When the reaction BI* → B* + I* on Mo(110) is calculated with RPBE//rev-vdW-DF2 (remark: not checked against measurements), the surface reaction energy ΔE, each adsorbate in its own cell is -0.85 eV.
When the H-elimination step cyclo[C(CH$_2$CH$_3$)(O)CHCCHCH]* → cyclo[C(CH$_2$CH$_3$)(O)CCCHCH]* + H* on an Rh(211) slab is calculated with r2SCAN+rVV10//rev-vdW-DF2 (remark: not checked against measurements; the slab's lower magnetic state isn't used), the surface reaction energy ΔE, each adsorbate in its own cell is -0.26 eV.
We ran r2SCAN+rVV10 on the reaction triazole → C2H2N3* + H* (by N-H scission, opening one of the surface's Si-O bonds; triazole = 1,2,4-triazole) on amorphous SiO$_2$ with 4.1 OH per 100 Å² of surface (in-plane cell area 1.45 nm²) (remark: not checked against measurements; one patch of a glass that a learned potential made; the slab has a lower form) and found that its ΔE$_{rxn}$ (separated reactants → adsorbed products) is -0.12 eV.
When the reaction Al(acac)(CH3)* → Al(CH3)* + acac* on Ru(0001) (acac: acetylacetonate) is calculated with optB88-vdW//rev-vdW-DF2 (remark: this method puts whole depositions too far uphill), the surface reaction energy ΔE, each adsorbate in its own cell is 0.96 eV.
When the reaction GeH4 → GeH3* + H* (opening one of the surface's Si-Si bonds) on 2×1-reconstructed Si(100) with both atoms of each dimer terminated by one H apiece (in-plane cell area 1.18 nm²) is calculated with optB88-vdW//r2SCAN+rVV10 (remark: not checked against measurements), the ΔE$_{rxn}$ (separated reactants → adsorbed products) is -0.40 eV.
We ran HSE06-D3(BJ)//r2SCAN+rVV10 on the reaction O-H* + O-Hf(NEtMe)3* → (O)2Hf(NEtMe)2* + HNEtMe (later ligand exchange; following O-H* + Hf(NEtMe)4 → O-Hf(NEtMe)3* + HNEtMe; the grafted Hf is bonded to two O of the surface) on hydroxylated monoclinic HfO$_2$(-111) with 2.3 terminal and 2.3 bridging OH/nm² (in-plane supercell area 1.31 nm²) (remark: not checked against measurements) and found that its reaction energy with products at infinite separation is 1.60 eV, its ΔE$_{rxn}$ (separated products, best site found) is 1.04 eV, its reaction energy ΔE before by-product desorption, products adsorbed is 0.74 eV and its E$_{des}$ of the gaseous product is 0.86 eV.
We ran RPBE//rev-vdW-DF2 on SiFN(CH$_3$)$_2$* → SiN(CH$_3$)$_2$* + F* on Co/Si-terminated CoSi(100) (remark: not checked against measurements) and found that its surface reaction energy ΔE, each adsorbate in its own cell is 0.56 eV.
When the reaction Si-O + CH3OH → Si-OCH3 + H-O of one molecule with one Si-O bond in methyl-terminated OSG (SiCOH) with Me/Si ≈ 0.67 (Si$_{27}$C$_{18}$O$_{45}$H$_{54}$ cell) (attack at the Si of one SiO3C1 unit, 1.62 Å bond taken as typical, leaving O shared by 2 Si with a bridging angle of 150°) is calculated with r2SCAN+rVV10 (remark: this method missed its lab check on reaction energies; the glass is a bond-switching model), the reaction energy relative to the gas-phase molecule and the pristine glass (negative = exothermic) is 0.16 eV.
When the reaction BuCHCH2 → C6H11* + H* (by C-H scission; BuCHCH2 = 1-hexene) on W (110), bare (in-plane cell area 1.13 nm²) is calculated with rev-vdW-DF2//r2SCAN+rVV10 (remark: not checked against measurements), the ΔE$_{rxn}$ (separated reactants → adsorbed products) is -2.40 eV.
We ran rev-vdW-DF2 on the decomposition of surface-bound CH$_3$C(N)NC(CH$_2$)CHO to surface-bound CH$_3$C(N)NC(CH$_2$)CO and hydrogen adatom on Cu(111) (remark: not checked against measurements) and found that its surface reaction energy ΔE, each adsorbate in its own cell is 0.51 eV.
We ran r2SCAN+rVV10 on the reaction [C6H5N]H* + MoO2Cl2 → [C6H5N]MoO2Cl* + HCl at a full inhibitor layer of aniline (bound by aniline + OH* → C6H6N* + H2O; 2.7 per nm²), less one molecule per cell, on native oxide of molybdenum, modeled as amorphous MoO$_3$ with 4.1 OH per nm² (in-plane cell area 1.46 nm²) (remark: not checked against measurements; one patch of a glass that a learned potential made) and found that its ΔE$_{rxn}$ (separated reactants → adsorbed products) is 0.16 eV and its E(separated products) − E(separated reactants) is 0.52 eV.